## cubic Ba₂ScGeO₆ (space group #225)
r2SCAN meta-GGA results
mean Bader charge on barium atoms: 1.57 e
mean Bader charge on scandium atoms: 2.08 e
mean Bader charge on germanium atoms: 2.52 e
mean Bader charge on oxygen atoms: -1.29 e